Crystal	Case	Functional	Remark	Isotropic ¹¹B hyperfine coupling a [MHz]	Axial ¹¹B hyperfine coupling b (A∥ = a + 2b) [MHz]	Quadrupole coupling eQVzz/h of ¹¹B [MHz]	Net spin on the atom (in its Voronoi cell) [electrons]
hexagonal BN	C_B–V_B complex, at the measured lattice, charge 0, spin 1, about Cs symmetry, nucleus: B with 3 N at 1.40 to 1.46 Å, 1.4 Å from the atom with the most spin	PBEsol on HSE06 geometries	not fully relaxed	-2.13	3.13	3.23	0.008